| compound | symmetry | system | method | remark | result |
|---|---|---|---|---|---|
| Si₃N₄/GaN stack with interfaces on the polar GaN faces | - | N atom (bonded to 4 Si at 1.77 to 1.96 Å; 3.4 Å from the defect's centre; 3.6 Å into the amorphous Si3N4 from the interface at the Ga face (0001) of GaN) at an N vacancy (charge +3; 5.3 Å into the amorphous Si3N4 from the interface at the N face (000-1) of GaN) in a stack | PBEsol ΔSCF on HSE06 geometries | atoms' shifts narrowly missed their lab check; one small model of the interface; includes a wider rearrangement of the stack; includes this model's interface dipole | N 1s core-level shift relative to the mean binding energy inside defect-free GaN 2.11 eV; initial-state (IS) core-level shift ΔE_IS of N 1s, with the mean binding energy inside the defect-free GaN taken as zero 1.60 eV; N 1s core-level shift due to final-state screening, measured from the interior average of the GaN with the defect absent 0.51 eV |
| hydroxylated monoclinic ZrO₂(001) surface (7.5 bridging OH/nm²) | - | N atom (in C4H13HfN2O; bonded to 2 C and Hf; one of 2 alike) of the adsorbed product of the step O-Hf(NMe2)3* + H2O → O-Hf(NMe2)2(OH)* + HNMe2 (earlier: Hf(NMe2)4 binds at O-H and loses NMe2 as HNMe2), surface coverage 0.93 nm⁻² | HSE06 ΔSCF on r2SCAN+rVV10 geometries | not checked against measurements; the product may have lower forms | N 1s XPS peak shift in binding energy, with N bonded to 2 C and one Hf in vapor-phase Hf(NMe2)4 set to zero -0.62 eV |
| SiO₂/Si₃N₄ interface | - | N atom (bonded to 1 N at 1.49 Å, 2 Si at 1.81 to 1.88 Å and 1 Al at 1.97 Å; bonded to the added Al; 2.7 Å into the amorphous Si3N4 from the interface) at a Si dangling bond (backed by three N) with Al in place of the Si (charge +2; 1.4 Å into the amorphous Si3N4 from the interface) in a stack | PBEsol ΔSCF on HSE06 geometries | atoms' shifts narrowly missed their lab check; one small model of the interface; atoms move off their sites | ΔBE (N 1s, same atom, with defect minus without) 3.61 eV; N 1s initial-state shift referenced to the same atom without the defect 3.86 eV; final-state contribution to the N 1s core-level shift relative to the same atom without the defect -0.25 eV |
| nitrided SiO₂ layer on (112̄0)-oriented 4H-SiC | - | N atom (bonded to 3 Si at 1.75 to 1.77 Å; 5.1 Å from the defect's centre; 0.9 Å into the 4H-SiC from the interface) at interstitial H (charge -1; 3.5 Å into the amorphous SiO2 from the interface) in a stack | r2SCAN ΔSCF on HSE06 geometries | atoms' shifts narrowly missed their lab check; one small model of the interface | ΔBE (N 1s, same atom, with defect minus without) -0.34 eV |
| clean, distorted cubic TaN(100) surface | - | N atom (bonded to C and W) of intact adsorbed W(NtBu)2(NMe2)2, surface coverage 0.65 nm⁻² | PBEsol ΔSCF on r2SCAN+rVV10 geometries | not checked against measurements; the thin slab distorts; the surface is metastable, as it has a lower form; the slab is probably too thin, so it may be 0.4 eV off; at best metastable, as a reacted form is lower; a bond of the surface opens | core-level N 1s binding-energy shift (relative to N bonded to C and W in gaseous W(NtBu)2(NMe2)2, after adding the adsorbate-free surface's work function) -1.72 eV |
| α-gallium nitride | - | pair made of B incorporated on the Ga sublattice and Sn incorporated on the Ga sublattice, charge +1, atom: N with 1 B at 1.69 Å, 2 Ga at 2.02 to 2.03 Å and 1 Sn at 2.08 Å, 1.7 Å from the defect | r2SCAN ΔSCF | such values missed their lab check | N 1s binding energy shift with respect to the pristine bulk 0.88 eV; initial-state contribution to the N 1s core-level shift relative to the perfect crystal 1.01 eV; final-state relaxation contribution to the N 1s BE shift from the perfect-lattice value -0.13 eV |
| amorphous Ta₂O₅ with 4.7 OH groups/nm² | - | N atom (in C9H24N3Zr; bonded to 2 C and Zr; N-C 1.45 to 1.46 Å, N-Zr 2.07 Å) of the adsorbed product of the step O-H* + Zr(NEtMe)4 → O-Zr(NEtMe)3* + HNEtMe, surface coverage 0.79 nm⁻² | HSE06 ΔSCF on r2SCAN+rVV10 geometries | not checked against measurements; one small patch, and a learned potential made the glass; the surface is metastable, as it has a lower form; the product may have lower forms | N 1s core-level shift with respect to N bound to 2 C and Zr in gaseous Zr(NEtMe)4 -0.66 eV |
| Si(100)-(2×1):F with F–Si–Si–F dimers | - | N atom (bonded to 2 C and Zr; one of 2 alike) of intact adsorbed ZrCp(NMe2)3, surface coverage 0.85 nm⁻² | HSE06 ΔSCF on r2SCAN+rVV10 geometries | not checked against measurements; at best metastable, as a reacted form is lower | shift in N 1s binding energy from N bonded to 2 C and Zr in gas-phase ZrCp(NMe2)3 (mean over 3 atoms) 0.64 eV |
| clean Ru(0001) | - | N atom (bonded to C and Mo, and to Ru of the surface) of intact adsorbed Mo(NtBu)2(NMe2)2, surface coverage 0.63 nm⁻² | r2SCAN ΔSCF on r2SCAN+rVV10 geometries | not checked against measurements; partly dissociated, with a bond stretched by over 18% | core-level N 1s binding-energy shift (relative to N bonded to C and Mo in gaseous Mo(NtBu)2(NMe2)2, after adding the adsorbate-free surface's work function) -0.02 eV; initial-state part of the N 1s shift (relative to N bonded to C and Mo in gaseous Mo(NtBu)2(NMe2)2, after adding the adsorbate-free surface's work function) 2.34 eV; final-state (screening) part of the N 1s shift (relative to N bonded to C and Mo in gaseous Mo(NtBu)2(NMe2)2, after adding the adsorbate-free surface's work function) -2.36 eV |
| wurtzite AlN | P63mc | Ca on Al's site next to Sc on Al's site, charge -1, atom: N with 2 Al at 1.82 Å, 1 Sc at 2.00 Å and 1 Ca at 2.20 Å, 2.0 Å from the defect | PBEsol ΔSCF on r2SCAN geometries | such values missed their lab check | N 1s binding energy shift with respect to the pristine bulk -1.53 eV |
| OH-terminated α-cristobalite SiO₂(101) bearing 4.9 single Si–OH groups per square nanometer | - | N atom (in a molecule with no bond to the surface; bonded to C and W; one of 2 alike) of intact adsorbed W(NtBu)2(NMe2)2, surface coverage 0.61 nm⁻² | PBEsol ΔSCF on r2SCAN+rVV10 geometries | not checked against measurements | core-level N 1s binding-energy shift (relative to N bonded to C and W in gaseous W(NtBu)2(NMe2)2) 0.57 eV |
| clean NiSi(010) (Pnma setting, b the shortest axis) | - | N atom (in C8H24N4Ta; bonded to 2 C and Ta, and to Ni of the surface) of reacted Ta(NMe2)5 (split into C8H24N4Ta (on Ni and Si) and C2H6N (on Ni and Si)), surface coverage 0.44 nm⁻² | PBEsol ΔSCF on r2SCAN+rVV10 geometries | not checked against measurements; the thin slab distorts; the surface is metastable, as it has a lower form; other products may be lower | core-level N 1s binding-energy shift (relative to N bonded to 2 C and Ta in gaseous Ta(NMe2)5, a mean over 5 such atoms, after adding the adsorbate-free surface's work function) 1.07 eV |
| bare Cu(100) | - | N atom (in H3N2; bonded to H and N, and to 2 Cu of the surface) of the adsorbed product of the step N2H4 → NHNH2* + H* (N2H4 dissociates at a bond to H), coverage 0.99 per nm² | PBEsol ΔSCF on r2SCAN+rVV10 geometries | not checked against measurements; the product may have lower forms | N 1s CLS (reference: N bonded to 2 H and N in N₂H₄ gas, adsorbate-free surface WF added) -2.46 eV |
| hafnon (hafnium silicate) | - | pair made of N incorporated on the O sublattice and a Si antisite on the Hf site, charge -1, atom: N with 2 Si at 1.67 to 1.71 Å and 1 Hf at 2.23 Å, part of the defect | HSE06 ΔSCF on r2SCAN geometries | such values missed their lab check | N 1s BE shift referenced to the nitrogen-on-oxygen defect with charge -1 0.91 eV |
| bare Ir(111) | - | N atom (in C4H12N2Ti; bonded to 2 C and Ti) of the adsorbed product of the step Ti(NMe2)3* → Ti(NMe2)2* + NMe2* (earlier: Ti(NMe2)4 dissociates at its bond to NMe2), coverage 0.98 per nm² | RPBE ΔSCF on r2SCAN+rVV10 geometries | not checked against measurements; the product may have lower forms | N 1s binding energy shift with respect to N bound to 2 C and one Ti in gas-phase TDMAT (work function of the adsorbate-free surface added) 0.22 eV |
| clean anatase TiO₂(101) | - | N atom (bonded to H and 2 C, and to Ti of the surface) of intact adsorbed HNMe2, surface coverage 0.86 nm⁻² | PBEsol ΔSCF on r2SCAN+rVV10 geometries | not checked against measurements | N 1s core-level binding energy shift relative to N bonded to H and 2 C in HNMe2 vapor 0.48 eV |